Calculated properties

Q: What does PBEsol give for Ba3Ca4Pt (R-3m, #166) (wavelength: 800, thickness: 10)?
A: The least plasma energy over polarisations is 2.27 eV, the reflectance at 800 nm is 64 %, the plasmonic quality −ε1/ε2 at 800 nm is 0.65, the lightness L* is 81, the redness a* is -1 and the yellowness b* is 5.

Task: estimate the PBEsol result for PdGe (Pm-3m, #221) (wavelength: 800, thickness: 10).
Answer: least plasma energy over polarisations 7.85 eV, reflectance at 800 nm 88 %, plasmonic quality −ε1/ε2 at 800 nm 2.22, lightness L* 87, redness a* -3 and yellowness b* 33

Task: estimate the PBE result for ScAu2 (I4/mmm, #139) (wavelength: 633, thickness: 10).
Answer: least plasma energy over polarisations 4.17 eV, reflectance at 633 nm 54 %, plasmonic quality −ε1/ε2 at 633 nm 0.00, lightness L* 78, redness a* -3 and yellowness b* 11

Task: estimate the r²SCAN result for PtSbS (P213, #198) (wavelength: 950, thickness: 200).
Answer: least plasma energy over polarisations 2.65 eV, reflectance at 950 nm 52 %, plasmonic quality −ε1/ε2 at 950 nm 0.22, lightness L* 69, redness a* -5 and yellowness b* -2

Task: estimate the r2SCAN+rVV10 result for BaPoI (P4/nmm, #129).
Answer: least plasma energy over polarisations 0.12 eV, share of sunlight that a flat surface absorbs 46 %, plasmonic quality −ε1/ε2 at 633 nm 0.00 and reflectance at 633 nm 64 %

Q: What does r²SCAN give for half-Heusler MgNiSb?
A: The least plasma energy over polarisations is 5.88 eV, the share of sunlight that a flat surface absorbs is 45 %, the plasmonic quality −ε1/ε2 at 800 nm is 0.47, the reflectance at 800 nm is 45 %, the transmittance of daylight through a film 10 nm thick is 76 % and the contrast of the reflectance between polarisations at 800 nm is 0 points.

Q: What does PBEsol give for Y2SbTe5 (Amm2) (wavelength: 800, thickness: 10)?
A: The least plasma energy over polarisations is 1.04 eV, the ratio of the second-greatest to the greatest of the three principal plasma energies is 0.95, the reflectance at 800 nm is 62 %, the plasmonic quality −ε1/ε2 at 800 nm is 0.79, the lightness L* is 72 and the redness a* is 6.

Task: estimate the PBEsol result for Ca2Al5Si (P4/mmm) (wavelength: 532, thickness: 10).
Answer: least plasma energy over polarisations 6.21 eV, reflectance at 532 nm 78 %, plasmonic quality −ε1/ε2 at 532 nm 1.14, lightness L* 90, redness a* -2 and yellowness b* 2

Task: estimate the r2SCAN+rVV10 result for CaTh2S3 (I4/mmm, #139).
Answer: least plasma energy over polarisations 2.44 eV, share of sunlight that a flat surface absorbs 41 %, plasmonic quality −ε1/ε2 at 1064 nm 0.17, reflectance at 1064 nm 75 %, transmittance of daylight through a film 10 nm thick 63 % and contrast of the reflectance between polarisations at 1064 nm 20 points

Q: What does r2SCAN+rVV10 give for Hg4TaCl6 (Ama2, #40)?
A: The least plasma energy over polarisations is 0.08 eV, the share of sunlight that a flat surface absorbs is 60 %, the plasmonic quality −ε1/ε2 at 633 nm is 0.00, the reflectance at 633 nm is 36 %, the transmittance of daylight through a film 10 nm thick is 77 % and the contrast of the reflectance between polarisations at 633 nm is 54 points.

Task: estimate the PBE result for Cu5Sn (R32, #155) (wavelength: 633, thickness: 10).
Answer: least plasma energy over polarisations 6.41 eV, reflectance at 633 nm 68 %, plasmonic quality −ε1/ε2 at 633 nm 0.89, lightness L* 82, redness a* 1 and yellowness b* 4

Task: estimate the r²SCAN result for NaLi5Sn2 (R-3m, #166).
Answer: least plasma energy over polarisations 5.00 eV, share of sunlight that a flat surface absorbs 39 %, plasmonic quality −ε1/ε2 at 633 nm 0.93, reflectance at 633 nm 44 %, contrast of the reflectance between polarisations at 633 nm 1 points and ratio of the second-greatest to the greatest of the three principal plasma energies 1

Task: estimate the PBEsol result for CaAgCd (Pnma, #62) (wavelength: 350, thickness: 10).
Answer: least plasma energy over polarisations 4.39 eV, ratio of the second-greatest to the greatest of the three principal plasma energies 0.85, reflectance at 350 nm 51 %, plasmonic quality −ε1/ε2 at 350 nm 0.80, lightness L* 89 and redness a* -1

Task: estimate the r2SCAN+rVV10 result for KTa2O5 (Cmmm).
Answer: least plasma energy over polarisations 2.95 eV, share of sunlight that a flat surface absorbs 56 %, plasmonic quality −ε1/ε2 at 633 nm 0.00 and reflectance at 633 nm 37 %

Q: What does r2SCAN+rVV10 give for RbK2Hg3 (Cmcm, #63)?
A: The least plasma energy over polarisations is 2.50 eV, the share of sunlight that a flat surface absorbs is 43 %, the plasmonic quality −ε1/ε2 at 633 nm is 1.28 and the reflectance at 633 nm is 68 %.

Task: estimate the r²SCAN result for Sr2Cu3O5 (Cmmm, #65).
Answer: least plasma energy over polarisations 0.53 eV, share of sunlight that a flat surface absorbs 56 %, plasmonic quality −ε1/ε2 at 633 nm 0.00, reflectance at 633 nm 29 % and transmittance of daylight through a film 10 nm thick 81 %

Q: What does r2SCAN+rVV10 give for Rb2PdH3 (Immm, #71)?
A: The least plasma energy over polarisations is 1.29 eV, the share of sunlight that a flat surface absorbs is 67 %, the plasmonic quality −ε1/ε2 at 1064 nm is 1.32, the reflectance at 1064 nm is 35 %, the transmittance of daylight through a film 10 nm thick is 88 % and the contrast of the reflectance between polarisations at 1064 nm is 79 points.

Task: estimate the r²SCAN result for LiMgPd2Sb2 (P-4m2, #115).
Answer: least plasma energy over polarisations 6.47 eV, share of sunlight that a flat surface absorbs 26 %, plasmonic quality −ε1/ε2 at 633 nm 4.13, reflectance at 633 nm 86 % and transmittance of daylight through a film 10 nm thick 78 %

Task: estimate the r²SCAN result for LiMg2Pt3Sb3 (Imm2, #44).
Answer: least plasma energy over polarisations 5.95 eV, share of sunlight that a flat surface absorbs 31 %, plasmonic quality −ε1/ε2 at 633 nm 2.55, reflectance at 633 nm 79 % and transmittance of daylight through a film 10 nm thick 75 %

Q: What does PBEsol give for Y5Se4 (I4/m) (wavelength: 633, thickness: 10)?
A: The least plasma energy over polarisations is 3.22 eV, the reflectance at 633 nm is 57 %, the plasmonic quality −ε1/ε2 at 633 nm is 0.62, the lightness L* is 75, the redness a* is 3 and the yellowness b* is 8.

Task: estimate the r2SCAN+rVV10 result for TlTe2 (I4/mmm) (wavelength: 633, thickness: 10).
Answer: least plasma energy over polarisations 0.44 eV, width of the clear window above the lowest plasmon 0.00 eV, reflectance at 633 nm 72 %, plasmonic quality −ε1/ε2 at 633 nm 2.69, lightness L* 87 and redness a* -6

Q: What does PBEsol give for SrCu2GeSb (P4/nmm) (wavelength: 532, thickness: 10)?
A: The least plasma energy over polarisations is 3.12 eV, the ratio of the second-greatest to the greatest of the three principal plasma energies is 1, the reflectance at 532 nm is 39 %, the plasmonic quality −ε1/ε2 at 532 nm is 0.00, the lightness L* is 69 and the redness a* is 3.

Q: What does PBEsol give for Ca2Mg14Ag3 (R-3m, #166) (wavelength: 350, thickness: 10)?
A: The least plasma energy over polarisations is 4.29 eV, the ratio of the second-greatest to the greatest of the three principal plasma energies is 0.93, the reflectance at 350 nm is 76 %, the plasmonic quality −ε1/ε2 at 350 nm is 2.18, the lightness L* is 91 and the redness a* is -1.

Q: What does PBEsol give for MgZrSi (Pnma, #62) (wavelength: 633, thickness: 10)?
A: The least plasma energy over polarisations is 2.30 eV, the reflectance at 633 nm is 51 %, the plasmonic quality −ε1/ε2 at 633 nm is 0.00, the lightness L* is 76, the redness a* is 0.00 and the yellowness b* is 0.00.